[LDA] CsGdSeS [P2/m, No. 10]: maximum atom-resolved spin moment = 6.907 μB
[SOGGA] TlSe-type In0.5Ga0.5Te: volume = 27.5 Å³ per atom